Calculated properties

## the reaction CH3OH* → CH3O* + H* on Mo(110) precovered with 2.7 CH2CHCH2 per nm², 1.12 nm² cell
harmonic transition-state theory on optB88-vdW//rev-vdW-DF2 results
remark: the same calculation in rev-vdW-DF2 missed its lab check on clean surfaces' barriers
log10 k_fwd (s⁻¹) at 200 °C: 11.6
log10 k_fwd (s⁻¹) at 300 °C: 11.8
log10 k_fwd (s⁻¹) at 400 °C: 12.0
log10 kb (s⁻¹ per site, unit coverages) at 300 °C: -2.3

## bond cleavage in C2H2* yielding CHC* + H* on ε-TaN(10-11) terminated by N atoms
harmonic transition-state theory on optB88-vdW//rev-vdW-DF2 results
remark: the same calculation in rev-vdW-DF2 missed its lab check on barriers
log10 k_fwd (s⁻¹) at 200 °C: 1.2
log10 k_fwd (s⁻¹) at 300 °C: 3.3
log10 k_fwd (s⁻¹) at 400 °C: 4.9
log10 kb (s⁻¹ per site, unit coverages) at 300 °C: 3.0
log10 of the reactive sticking probability at 300 °C: 0.0

## reaction Si2H6* → 2 SiH3* on Ni/Si-terminated NiSi(111) precovered with 2.6 Si per nm², A = 1.16 nm²
harmonic transition-state theory on rev-vdW-DF2 results
remark: this method missed its lab check on clean surfaces' barriers
log10 k_fwd (s⁻¹) at 200 °C: 3.6
log10 k_fwd (s⁻¹) at 300 °C: 4.7
log10 k_fwd (s⁻¹) at 400 °C: 5.5
log10 kb (s⁻¹ per site, unit coverages) at 300 °C: -3.6
log10 of the reactive sticking probability at 300 °C: -7.2

## the reaction Ir(CH2CHCH2)3* + O* → Ir(CH2CHCH2)2(CH2CCH2)* + OH* on Ir(111)
harmonic transition-state theory on rev-vdW-DF2 results
remark: this method missed its lab check on barriers; a lower path, on which other bonds change too, may exist
log10 of the site-normalized forward rate constant in s⁻¹ at unit coverages, 200 °C: 2.3
log10 of the site-normalized forward rate constant in s⁻¹ at unit coverages, 300 °C: 4.2
log10 of the site-normalized forward rate constant in s⁻¹ at unit coverages, 400 °C: 5.6
log10 kb (s⁻¹ per site, unit coverages) at 300 °C: -18.1

## cyclo[CCCH2CH2CHCHCHCH2]* + O* → cyclo[CCCH2CH2CCHCHCH2]* + OH* on Rh(211)
harmonic transition-state theory on rev-vdW-DF2 results
remark: this method missed its lab check on barriers
log10 of the site-normalized forward rate constant in s⁻¹ at unit coverages, 200 °C: -3.9
log10 of the site-normalized forward rate constant in s⁻¹ at unit coverages, 300 °C: -1.0
log10 of the site-normalized forward rate constant in s⁻¹ at unit coverages, 400 °C: 1.0
log10 kb (s⁻¹ per site, unit coverages) at 300 °C: -0.4

## Al(CH2CHCH2)(C2H5)2* dissociation into Al(CH2CHCH2)(C2H5)* and C2H5* on the Al/Rh-terminated RhAl(110) surface
harmonic transition-state theory on RPBE//rev-vdW-DF2 results
log10 k_fwd (s⁻¹) at 200 °C: 12.9
log10 k_fwd (s⁻¹) at 300 °C: 13.1
log10 k_fwd (s⁻¹) at 400 °C: 13.1
log10 of the reactive sticking probability at 300 °C: -2.1

## the reaction C2H6* → 2 CH3* on Al-terminated γ-TiAl(110)
harmonic transition-state theory on RPBE//rev-vdW-DF2 results
log10 k_fwd (s⁻¹) at 200 °C: -19.4
log10 k_fwd (s⁻¹) at 300 °C: -13.9
log10 k_fwd (s⁻¹) at 400 °C: -10.0
log10 kb (s⁻¹ per site, unit coverages) at 300 °C: -9.1
log10 of the reactive sticking probability at 300 °C: -28.5

## the reaction SiHCH3* → CH3* + SiH* on Si-terminated TaSi2(10-12)
harmonic transition-state theory on RPBE//rev-vdW-DF2 results
remark: the surface itself rearranges
log10 k_fwd (s⁻¹) at 200 °C: -1.0
log10 k_fwd (s⁻¹) at 300 °C: 1.3
log10 k_fwd (s⁻¹) at 400 °C: 3.0

## the reaction SiClF3* → SiClF2* + F* on Si-terminated NiSi2(111)
harmonic transition-state theory on RPBE//rev-vdW-DF2 results
remark: the reactant is unbound in this method, so this means little
log10 k_fwd (s⁻¹) at 200 °C: -1.2
log10 k_fwd (s⁻¹) at 300 °C: 1.0
log10 k_fwd (s⁻¹) at 400 °C: 2.6

## elementary step CH3O* → CH3* + O* at the Al/Co-terminated (110) surface of CoAl
harmonic transition-state theory on RPBE//rev-vdW-DF2 results
log10 k_fwd (s⁻¹) at 200 °C: -1.6
log10 k_fwd (s⁻¹) at 300 °C: 0.9
log10 k_fwd (s⁻¹) at 400 °C: 2.8
log10 kb (s⁻¹ per site, unit coverages) at 300 °C: -4.6

## reaction H2* → 2 H* on Si-terminated TiSi(210) (axes b < c < a)
harmonic transition-state theory on optB88-vdW//rev-vdW-DF2 results
remark: the same calculation in rev-vdW-DF2 missed its lab check on barriers
log10 k_fwd (s⁻¹) at 200 °C: 7.1
log10 k_fwd (s⁻¹) at 300 °C: 8.1
log10 k_fwd (s⁻¹) at 400 °C: 8.8
log10 kb (s⁻¹ per site, unit coverages) at 300 °C: 7.6
log10 of the reactive sticking probability at 300 °C: -4.0

## CH2OH* → CHOH* + H* on Pt(111)
harmonic transition-state theory on rev-vdW-DF2 results
remark: this method missed its lab check on barriers
log10 k_fwd (s⁻¹) at 200 °C: 8.2
log10 k_fwd (s⁻¹) at 300 °C: 9.0
log10 k_fwd (s⁻¹) at 400 °C: 9.5
log10 kb (s⁻¹ per site, unit coverages) at 300 °C: 6.1

## elementary step NH2* → NH* + H* at the Al/Ir-terminated (110) surface of IrAl
harmonic transition-state theory on r2SCAN+rVV10//rev-vdW-DF2 results
remark: the same calculation in rev-vdW-DF2 missed its lab check on barriers
log10 k_fwd (s⁻¹) at 200 °C: 4.2
log10 k_fwd (s⁻¹) at 300 °C: 5.8
log10 k_fwd (s⁻¹) at 400 °C: 6.9
log10 kb (s⁻¹ per site, unit coverages) at 300 °C: 1.7

## reaction Ru(CH3C(CH2)C(CH2)CH2)* → Ru* + CH3C(CH2)C(CH2)CH2* on Ru/Si-terminated CsCl-type RuSi(110)
harmonic transition-state theory on optB88-vdW//rev-vdW-DF2 results
remark: the same calculation in rev-vdW-DF2 missed its lab check on barriers; a much lower path may exist; DFT didn't follow the whole path
log10 k_fwd (s⁻¹) at 200 °C: -15.8
log10 k_fwd (s⁻¹) at 300 °C: -10.6
log10 k_fwd (s⁻¹) at 400 °C: -6.9
log10 kb (s⁻¹ per site, unit coverages) at 300 °C: 0.8

## elementary step Ta(CH3)3Cl2* + AlH3* → Ta(CH3)3Cl* + AlH3Cl* on Al-terminated Al3Ta(110)
harmonic transition-state theory on optB88-vdW//rev-vdW-DF2 results
remark: the same calculation in rev-vdW-DF2 missed its lab check on barriers; an adsorbed state has a lower form, perhaps behind a barrier; a lower path, on which other bonds change too, may exist
log10 of the site-normalized forward rate constant in s⁻¹ at unit coverages, 200 °C: 1.8
log10 of the site-normalized forward rate constant in s⁻¹ at unit coverages, 300 °C: 3.6
log10 of the site-normalized forward rate constant in s⁻¹ at unit coverages, 400 °C: 4.8

## reaction of surface-bound MoO(NH2)Cl2 with one hydrogen adatom that leaves MoO(NH2)Cl and HCl adsorbed on the Mo/N-terminated (001) face of beta-phase Mo2N
harmonic transition-state theory on optB88-vdW//rev-vdW-DF2 results
remark: the same calculation in rev-vdW-DF2 missed its lab check on barriers; the program warned about an electronic state; only an estimate, as no saddle converged
log10 of the site-normalized forward rate constant in s⁻¹ at unit coverages, 200 °C: -13.4
log10 of the site-normalized forward rate constant in s⁻¹ at unit coverages, 300 °C: -8.5
log10 of the site-normalized forward rate constant in s⁻¹ at unit coverages, 400 °C: -5.0
log10 kb (s⁻¹ per site, unit coverages) at 300 °C: 9.6

## the reaction dmap* + NH3* → Hdmap* + NH2* on Cu(111), Hdmap: 1-dimethylamino-2-propanol, dmap: 1-dimethylamino-2-propoxide
harmonic transition-state theory on r2SCAN+rVV10//rev-vdW-DF2 results
remark: the same calculation in rev-vdW-DF2 missed its lab check on barriers
log10 of the site-normalized forward rate constant in s⁻¹ at unit coverages, 200 °C: 1.8
log10 of the site-normalized forward rate constant in s⁻¹ at unit coverages, 300 °C: 3.6
log10 of the site-normalized forward rate constant in s⁻¹ at unit coverages, 400 °C: 4.8
log10 kb (s⁻¹ per site, unit coverages) at 300 °C: 12.0

## the reaction CH3C* → CH2C* + H* on Al/Ni-terminated NiAl(110)
harmonic transition-state theory on RPBE//rev-vdW-DF2 results
log10 k_fwd (s⁻¹) at 200 °C: 3.1
log10 k_fwd (s⁻¹) at 300 °C: 4.7
log10 k_fwd (s⁻¹) at 400 °C: 5.9
log10 kb (s⁻¹ per site, unit coverages) at 300 °C: 7.6

## metal–ligand bond scission in the adsorbed Ru(acac)3 precursor giving surface-bound Ru(acac)2 and acac species on Ru(10-11), acac: acetylacetonate
harmonic transition-state theory on r2SCAN+rVV10//rev-vdW-DF2 results
remark: the same calculation in rev-vdW-DF2 missed its lab check on barriers; close to its periodic image, so may depend on the cell's size
log10 k_fwd (s⁻¹) at 200 °C: 6.0
log10 k_fwd (s⁻¹) at 300 °C: 7.3
log10 k_fwd (s⁻¹) at 400 °C: 8.2

## the reaction CH2CCC* → CH2C* + C2* on Co/Si-terminated CoSi(100)
harmonic transition-state theory on optB88-vdW//rev-vdW-DF2 results
remark: the same calculation in rev-vdW-DF2 missed its lab check on barriers
log10 k_fwd (s⁻¹) at 200 °C: 0.6
log10 k_fwd (s⁻¹) at 300 °C: 2.8
log10 k_fwd (s⁻¹) at 400 °C: 4.4
log10 kb (s⁻¹ per site, unit coverages) at 300 °C: 8.0

## dissociation of adsorbed CH3CNC(CH3)NC(CH2)CH2 into adsorbed CH2C(CH2)NC(CH3)NCCH2 and an adsorbed H atom on Ni-terminated δ-Ni2Si(100) (axes b < a < c)
harmonic transition-state theory on RPBE//rev-vdW-DF2 results
log10 k_fwd (s⁻¹) at 200 °C: 3.0
log10 k_fwd (s⁻¹) at 300 °C: 4.6
log10 k_fwd (s⁻¹) at 400 °C: 5.7
log10 kb (s⁻¹ per site, unit coverages) at 300 °C: 7.5

## the reaction TiCpCl3* → Ti(cyclo[CCHCHCHCH])Cl3* + H* on Al-terminated Al3Ti(110)
harmonic transition-state theory on r2SCAN+rVV10//rev-vdW-DF2 results
remark: the same calculation in rev-vdW-DF2 missed its lab check on barriers; may include the slab's own magnetism
log10 k_fwd (s⁻¹) at 200 °C: 3.4
log10 k_fwd (s⁻¹) at 300 °C: 4.9
log10 k_fwd (s⁻¹) at 400 °C: 6.1
log10 kb (s⁻¹ per site, unit coverages) at 300 °C: 2.6
log10 of the reactive sticking probability at 300 °C: -2.5

## Cl atom transfer from adsorbed SiClN(CH3)2 to the Si-terminated C54-TiSi2(111) surface, leaving SiN(CH3)2*
harmonic transition-state theory on optB88-vdW//rev-vdW-DF2 results
remark: the same calculation in rev-vdW-DF2 missed its lab check on barriers
log10 k_fwd (s⁻¹) at 200 °C: 7.9
log10 k_fwd (s⁻¹) at 300 °C: 9.0
log10 k_fwd (s⁻¹) at 400 °C: 9.7
log10 kb (s⁻¹ per site, unit coverages) at 300 °C: 11.4

## the reaction CNH2* → CNH* + H* on Ni(111)
harmonic transition-state theory on r2SCAN+rVV10//rev-vdW-DF2 results
remark: the same calculation in rev-vdW-DF2 missed its lab check on barriers
log10 k_fwd (s⁻¹) at 200 °C: 0.1
log10 k_fwd (s⁻¹) at 300 °C: 2.2
log10 k_fwd (s⁻¹) at 400 °C: 3.7
log10 kb (s⁻¹ per site, unit coverages) at 300 °C: 1.6

## reaction NH* + O* → OH* + N* on Al-terminated θ-CuAl2(001)
harmonic transition-state theory on r2SCAN+rVV10//rev-vdW-DF2 results
remark: the same calculation in rev-vdW-DF2 missed its lab check on barriers
log10 of the site-normalized forward rate constant in s⁻¹ at unit coverages, 200 °C: -9.0
log10 of the site-normalized forward rate constant in s⁻¹ at unit coverages, 300 °C: -5.2
log10 of the site-normalized forward rate constant in s⁻¹ at unit coverages, 400 °C: -2.5
log10 kb (s⁻¹ per site, unit coverages) at 300 °C: 5.8

## the reaction Hf(HN(CH3)2)(NH2)* → Hf(NH2)* + HN(CH3)2* on Hf/N-terminated HfN(100)
harmonic transition-state theory on optB88-vdW//rev-vdW-DF2 results
remark: the same calculation in rev-vdW-DF2 missed its lab check on barriers; the program warned about an electronic state; no saddle, as the path falls straight to the products
log10 k_fwd (s⁻¹) at 200 °C: 4.2
log10 k_fwd (s⁻¹) at 300 °C: 5.5
log10 k_fwd (s⁻¹) at 400 °C: 6.4
log10 kb (s⁻¹ per site, unit coverages) at 300 °C: 6.8

## elementary step W(CH3)* + H* → W* + CH4* on tetragonal WSi2(112) with Si termination
harmonic transition-state theory on r2SCAN+rVV10//rev-vdW-DF2 results
remark: the same calculation in rev-vdW-DF2 missed its lab check on barriers; probably too high; only an estimate, as no saddle converged
log10 of the site-normalized forward rate constant in s⁻¹ at unit coverages, 200 °C: -0.3
log10 of the site-normalized forward rate constant in s⁻¹ at unit coverages, 300 °C: 2.1
log10 of the site-normalized forward rate constant in s⁻¹ at unit coverages, 400 °C: 3.9
log10 kb (s⁻¹ per site, unit coverages) at 300 °C: 10.7

## reaction Hacac* → acac* + H* on Si-terminated IrSi(011) (axes b < a < c), Hacac: acetylacetone (enol), acac: acetylacetonate
harmonic transition-state theory on rev-vdW-DF2 results
remark: this method missed its lab check on barriers
log10 k_fwd (s⁻¹) at 200 °C: 11.3
log10 k_fwd (s⁻¹) at 300 °C: 11.6
log10 k_fwd (s⁻¹) at 400 °C: 11.8
log10 kb (s⁻¹ per site, unit coverages) at 300 °C: 7.4
log10 of the reactive sticking probability at 300 °C: 0.0

## SiI3N(CH3)2(a) → SiI2N(CH3)2(a) + I(a) on the Si-terminated (10-12) face of NbSi2
harmonic transition-state theory on rev-vdW-DF2 results
remark: this method missed its lab check on barriers; further bonds break past the saddle
log10 k_fwd (s⁻¹) at 200 °C: 11.6
log10 k_fwd (s⁻¹) at 300 °C: 11.7
log10 k_fwd (s⁻¹) at 400 °C: 11.8
log10 kb (s⁻¹ per site, unit coverages) at 300 °C: -3.3
log10 of the reactive sticking probability at 300 °C: 0.0

## the reaction cyclo[CH(SiH2)CHCHCHCH]* → (Cp)* + SiH2* on Si-terminated tetragonal MoSi2(112)
harmonic transition-state theory on optB88-vdW//rev-vdW-DF2 results
remark: the same calculation in rev-vdW-DF2 missed its lab check on barriers; the surface itself rearranges; no saddle, as the path falls straight to the products
log10 k_fwd (s⁻¹) at 200 °C: 4.8
log10 k_fwd (s⁻¹) at 300 °C: 6.7
log10 k_fwd (s⁻¹) at 400 °C: 8.0
log10 kb (s⁻¹ per site, unit coverages) at 300 °C: 7.8

## CH3I* → CH3* + I* on Co(0001)
harmonic transition-state theory on rev-vdW-DF2 results
remark: this method missed its lab check on barriers
log10 k_fwd (s⁻¹) at 200 °C: 10.0
log10 k_fwd (s⁻¹) at 300 °C: 10.8
log10 k_fwd (s⁻¹) at 400 °C: 11.3
log10 kb (s⁻¹ per site, unit coverages) at 300 °C: -2.9
log10 of the reactive sticking probability at 300 °C: 0.0

## decomposition of adsorbed SiH3CH3 to adsorbed SiH2CH3 and adsorbed H on silicon-terminated HfSi(210) (indexed with b < c < a)
harmonic transition-state theory on optB88-vdW//rev-vdW-DF2 results
remark: the same calculation in rev-vdW-DF2 missed its lab check on barriers
log10 k_fwd (s⁻¹) at 200 °C: 11.4
log10 k_fwd (s⁻¹) at 300 °C: 11.7
log10 k_fwd (s⁻¹) at 400 °C: 11.9
log10 kb (s⁻¹ per site, unit coverages) at 300 °C: 11.2
log10 of the reactive sticking probability at 300 °C: 0.0